Compound	Symmetry	System	experiment	Functional	Remark	Result
ZrYB4	P6/mmm	neutral Zr_Y defect, 24-atom cell, from the pure elements	-	r2SCAN+SOC	-	formation enthalpy -1.1 eV
Zn2HgMgSeS3	Cm	-	-	SevenNet-l3i5 (machine-learned potential)	-	G_Hill 19.18 GPa; E_Hill 51.61 GPa; maximum zone-centre phonon frequency ω_max of the modelled cell 327.9 cm-1; excess enthalpy over a mechanical mixture of Cm MgHgZn2Se4 and Cm MgHgZn2S4 -7.851 meV per atom; Poisson's ratio νH in the Hill approximation 0.345; longitudinal acoustic velocity (polycrystalline average) 4.156 km/s
NiCo2Te6	P-31m	-	-	LDA	-	mean atomic volume 21 Å3/atom
In2AuNi(10-10)	P-3m1	14.4 Å film	-	HSE06	-	calculated band gap 0.0 eV
YBiO3	R3c	-	-	r²SCAN	-	formation energy from the elements -2.6 eV/atom
AlInP2	Cm	Ge_P defect (site 1 of 6), 1 in 18	-	LDA	doubtful: it includes the strain energy of another functional's geometry	ΔE_sub 1.6 eV
Zn2Pt2Ba(100)	I4/mmm	6.5 Å film	-	MACE-MPA-0 (machine-learned potential)	-	γ_surf 0.8 J m-2
silver astatide(110)	F-43m	7.0 Å film	-	r2SCAN+D3(BJ)	-	calculated minimum direct band gap 1.828 eV
discandium trisulfide	-	F_S defect (3-fold site) in a sheet, 1 in 21	-	HSE06	doubtful: it includes the strain energy of another functional's geometry	ΔE_sub -1.8 eV
NbVC	P3m1	Ge substituting for C (next to 6 V), 1 in 12	-	r2SCAN+SOC	-	ΔE_sub 3.8 eV
ditin trisulfide	-	neutral Sn_S defect (3-fold site) in a sheet, 30-atom cell	-	HSE06	doubtful	CBM depth below vacuum 5.0 eV
Ag2SnSe2Te	Cmc21	(010) surface, 3.8 Å film	-	LDA	-	ionisation energy 5.4 eV
cubic boron nitride	-	Cd_B defect, 1 in 27	-	r²SCAN	-	lattice parameter a 3.674 Å; mean dopant–neighbour distance over the 4 closest atoms 1.940 Å; change in average atomic volume 5.171 %
Zn2AuBaGe	I4mm	Cd_Au defect, 1 in 5	-	PBEsol	-	ΔE_sub 0.8 eV
KClF6	R-3	Br substituting for Cl, 1 in 4	-	r²SCAN	-	lattice parameter a 7.373 Å; unit cell dimension c 7.125 Å; mean dopant–neighbour distance over the 6 closest atoms 1.881 Å; change in average atomic volume 1.397 %
MgCa4(110)	I4/m	13.6 Å film	-	HISS	-	electronic density of states near the Fermi level (within about 0.2 eV) 1.003 states/eV per atom
AlAu2Pd3(010)	Cmmm	6.2 Å film	-	PBEsol	-	γ_surf 1.7 J m-2
VCl2I	Amm2	neutral I_i defect, 32-atom cell, from the pure elements	-	r²SCAN	doubtful: it includes the strain energy of another functional's geometry	formation enthalpy 1.8 eV
Cu2Mg5Ca(010)	Immm	12.3 Å film	-	r²SCAN	-	nearest-neighbor distance averaged over all atoms 2.733 Å; slab thickness between the outermost nuclei 11.22 Å; minimum nearest-neighbour distance 2.629 Å
Ca4SbTe2Br	Cccm	-	-	r²SCAN	-	mean atomic volume 32 Å3/atom
kusachiite (bismuth cuprate)	-	Sb_Bi defect, 1 in 8	-	r²SCAN	not the ground state	net spin magnetic moment per cell 4 Bohr magnetons; maximum local spin moment 0.637 Bohr magnetons
delta′-dititanium nitride	I41/amd	Nb_Ti defect, 12.5% Nb	-	LDA	-	electronic density of states near the Fermi level (within about 0.4 eV) 0.503 states/eV per atom
Bi2Sn2Ca	R-3m	-	-	PET-OMat-S (machine-learned potential)	-	bulk modulus B 33 GPa
caesium hexachloroniobate(V)	R-3m	Ti_Nb defect, 1 in 4	-	HSE06	-	calculated width of the largest electronic gap close to EF 2.696 eV; calculated gap between the highest occupied and lowest unoccupied levels 0.302 eV; net spin magnetic moment per cell 1 Bohr magnetons; maximum local spin moment 0.132 Bohr magnetons
Sr2Cu3InGe4	P-4m2	Ga substituting for In, 1 in 4	-	r²SCAN	-	ΔE_sub -0.2 eV
C2A	Fmmm	Pb_Al defect (4-fold site), 1 in 8	-	PBEsol	-	net spin magnetic moment per cell 1 Bohr magnetons; maximum local spin moment 0.208 Bohr magnetons
Sn4PbSe5(100)	C2/m	12.2 Å film	-	HSE06	doubtful: the cells may differ in a second way, such as a distortion that only some of them made, so their differences needn't come from the stated change	CBM depth below vacuum 4.0 eV
La3NOS2(110)	C2/m	7.8 Å film	-	HSE06	-	calculated band gap 2.8 eV
germanium disulphide	I-42d	-	GeS2 (amorphous): optical gap 3.07 eV (298 K, Tauc gap)	MS2	-	calculated width of the largest electronic gap close to EF 3.111 eV; calculated gap between the highest occupied and lowest unoccupied levels 3.111 eV
In5TaTi6	Cmmm	-	-	vdW-DF2	-	electronic density of states near the Fermi level (within about 0.4 eV) 0.968 states/eV per atom
AlNiPt2Co2(110)	P4mm	5.7 Å film	-	LDA	-	work function Φ 5.1 eV
Mg2Ga3AlO8	C2/m	neutral O vacancy (next to 1 Al, 1 Ga and 2 Mg), 28-atom cell, from the pure elements	-	HSE06	doubtful: it includes the strain energy of another functional's geometry	formation enthalpy 5.3 eV